r2SCAN+rVV10 run on initially unpassivated aluminum (110) surface with sulfur adsorbed to an areal density of 4.4 atoms/nm², reaction S(g) → S(surface), in-plane supercell area: 0.90 nm2 (remark: this method missed its lab check; a rebuilt layer, which a real surface needn't reach) finished: average ΔE of reaction over the coverage range from zero to the present coverage = -5.12 eV
r2SCAN run on wurtzite-type GaN with calcium substituted on 4.17% and niobium on 2.08% of the cation sites, cell relaxed to zero stress, single Ga₄₅Ca₂NbN₄₈ SQS, all units switched together via the layered hexagonal phase (remark: not checked against measurements) finished: energy barrier to polarisation reversal, ΔEb = 431.2 meV per formula unit, energy difference between the reversed and initial states at fixed dopant positions = 0.7 meV per formula unit, Psp (half the switching charge along c) = 130.3 μC cm⁻²
RPBE//rev-vdW-DF2 run on CH₃NH₂ on N-terminated ε-TaN(101̄1) (remark: the same calculation in rev-vdW-DF2 missed its lab check) finished: E_ads (negative if bound) = -1.25 eV, E_f [CH₄(g)/NH₃(g)/H₂(g) reference] = -0.09 eV
PBE0-D3(BJ)//ωB97X-D3(BJ) run on gaseous IrI⁺, quartet, cation of: iridium monoiodide (remark: the doublet is spin-contaminated, so the true gap may differ much; the ion may have a lower form) finished: electronic energy difference E(doublet) − E(quartet) = 0.47 eV
r2SCAN-D4/SMD//B3LYP-D4 with no outer waters run on aqueous conversion of [Cr(C2H7NO)(H2O)5]³⁺ (octahedral, quartet, ligand bound by 1 alcohol O, protonated at amine N) to [Cr(C2H8NO)(OH)(H2O)4]³⁺ (octahedral, quartet, ligand bound by 1 alcohol OH, protonated at amine N and coordinated alcohol O), balanced by liquid water; ligand, in any protonation state: ethanolamine (remark: not checked against measurements) finished: standard Gibbs energy difference (products − reactants) at 25 °C = 4.2 kJ/mol
ωB97M-V//r2SCAN+rVV10 run on amorphous HfO2 with 6.7 OH per nm², reaction O-[C6H11]* + HfCl4 → O-HfCl3* + [C6H11]Cl at a full inhibitor layer of 3-hexyne (bound by hexyne + H* → C6H11*; 2.5 per nm²), less one molecule per cell,, 1.19 nm² cell (remark: not checked against measurements; one patch of a glass that a learned potential made) finished: ETS − E(separated reactants) = 0.00 eV, energy barrier with respect to the adsorbed state = 2.07 eV, reaction energy from the separated reactants to the adsorbed products = -0.88 eV, reaction energy to the fully separated products, referenced to the separated reactants = 0.07 eV
PBEsol on r2SCAN geometries run on Mo on Ta's site in amorphous Ta50C25N25, mean over sites (remark: not checked against measurements; a learned potential made the glass) finished: E_f of the substitutional defect relative to bulk Mo and bulk Ta = 0.90 eV
DLPNO-CCSD(T)/CBS//B3LYP-D4 plus ωB97M-V/SMD solvation run on aqueous cleavage of the Si-H bond of Si(SiH3)(PH2)(OH)-H (a cluster model of silicon with phosphorus) by HF, microsolvated by 3 extra waters, 1 mol/L etchant, associative route, not the most favorable path found (remark: this method missed its lab check; a structure keeps a stray imaginary mode) finished: effective activation Gibbs energy at 25 °C (maximum rise above the lowest preceding minimum, reactants included) = 80.5 kJ/mol
RPBE on r2SCAN geometries run on RuAl (space group Pm-3m), Mg on Al's site at the antiphase boundary on (110), with a shift of 1/2[1-11], after sliding sideways from the ideal structure (remark: not checked against measurements) finished: ΔE_seg (site adjacent to the fault plane, nearest position, negative = segregation favored) = -0.408 eV
HSE06 run on wurtzite GaN doped with 50% In on the cation sites, fully relaxed, single Ga₂₄In₂₄N₄₈ SQS (remark: not checked against measurements) finished: basal-plane static dielectric constant at fixed strain = 10.57, clamped static relative permittivity along the c axis = 11.80
r2SCAN + T-matrix and Boltzmann transport run on zinc-blende gallium phosphide (space group F4̄3m, No. 216), substitutional Cu impurity at the Ga site (Cu_Ga), charge state -2, free-carrier scattering neglected, defect concentration 1 × 10²⁰ cm⁻³ (remark: this method missed its lab check on dopants that give free carriers; the defect's scattering is probably a little low; the change in the bonds probably reaches beyond the atoms calculated) finished: mode-averaged phonon-defect scattering rate at 0.5 THz with only the interatomic force constants (IFCs) perturbed = 0.0026 ns⁻¹, mode-averaged phonon-defect scattering rate at 1 THz with only the interatomic force constants (IFCs) perturbed = 0.046 ns⁻¹, mode-averaged phonon-defect scattering rate at 1.5 THz with only the interatomic force constants (IFCs) perturbed = 0.29 ns⁻¹, mode-averaged phonon-defect scattering rate at 2 THz with only the interatomic force constants (IFCs) perturbed = 1.4 ns⁻¹, mode-averaged phonon-defect scattering rate at 3 THz with only the interatomic force constants (IFCs) perturbed = 13 ns⁻¹
rev-vdW-DF2//r2SCAN+rVV10 run on Co(0001) (one adatom), reaction Co(HCOO)* → Co(HCOO)(g) at the added Co atom (originally bonded to 3 Co), in-plane supercell area: 1.31 nm2 (remark: not checked against measurements; a state may be metastable) finished: energy change on desorption of the etch product = 4.12 eV
ωB97M-V/SMD//B3LYP-D4 run on intermediate in the aqueous cleavage of the Si-O bond of SiH(OH)2-OSiH3 (a cluster model of hydrogen silsesquioxane) by OH⁻, 3 further explicit waters, etchant at 1 mol/L, associative path; at this point: adduct finished: WBI(Si–O_leaving) = 0.53, intrinsic atomic orbital partial charge on the central silicon atom = 1.62 e, leaving-oxygen IAO charge = -1.05 e
PBE0-D3(BJ)//ωB97X-D3(BJ) run on gaseous SnMe3(OSiMe3), name: trimethyl(trimethylsiloxo)tin (remark: not checked against measurements; the ion is at best metastable) finished: EA_adiab = -0.19 eV, anion VDE = 1.57 eV
TASK run on near-interfacial V_O in an amorphous HfO₂/InGa₃Zn₂O₈ bilayer, both layers amorphous, 2.5 Å from interface 1 in a-InGa₃Zn₂O₈, coordinated by 2 Ga and 1 In (remark: one site in one model; a metastable level in HSE06; not converged with the cell's size; the same calculation in HSE06 missed its lab check) finished: thermodynamic transition level ε(+1/0) relative to the valence band maximum of amorphous InGa₃Zn₂O₈ = 1.69 eV
HSE06 run on CaZn2 (space group P63/mmc), r2SCAN structure finished: a-axis ρ₀λ figure of merit in the constant-mean-free-path approximation = 15.4 ×10⁻¹⁶ Ω m², c-axis ρ₀λ figure of merit in the constant-mean-free-path approximation = 13.7 ×10⁻¹⁶ Ω m², constant-mean-free-path ρλ (harmonic mean over the three principal axes) = 14.8 ×10⁻¹⁶ Ω m²